Computed values

1. ErMoO4F in P21/c, vacancy on the fluorine sublattice: r2SCAN with HSE06 band edges (remark: further charges may be stable) full width at half maximum of the emission band at 300 K for hole capture at charge 0 0.75 eV
2. MgSnO3 in R3c, lithium substituting for magnesium: r2SCAN with HSE06 band edges (remark: further charges may be stable) photoluminescence linewidth at 300 K for recombination of a conduction-band electron with the defect in charge state 0 0.66 eV
3. Al7BN8 in Cm, antimony substituting for aluminum, at (0.34, 0.24, 0.17) on the 4b Wyckoff position: r2SCAN with HSE06 band edges full width at half maximum of the emission band at 300 K for hole capture at charge +1 0.72 eV
4. ZnAlON in Pmc21, Mg on Al's site: r2SCAN with HSE06 band edges (remark: further charges may be stable) photoluminescence linewidth at 300 K for recombination of a conduction-band electron with the defect in charge state 0 0.51 eV
5. Al2Sn(BO3)2F2 in I41/amd, vacancy on the fluorine sublattice: r2SCAN with HSE06 band edges full width at half maximum of the emission band at 300 K for hole capture at charge 0 0.95 eV
6. okayamalite (Ca2SiB2O7), vacancy on the boron sublattice: r2SCAN with HSE06 band edges (remark: further charges may be stable) full width at half maximum of the emission band at 300 K for hole capture at charge -3 0.73 eV
7. YInO3 in P63cm, vacancy on the oxygen sublattice, Wyck. 6c, x/a = 0.31, y/b = 0, z/c = 0.1: r2SCAN with HSE06 band edges (remark: further charges may be stable) full width at half maximum of the emission band at 300 K for hole capture at charge +1 0.60 eV
8. HfO2 in Pca21, yttrium substituting for hafnium: r2SCAN with HSE06 band edges photoluminescence linewidth at 300 K for recombination of a conduction-band electron with the defect in charge state 0 0.65 eV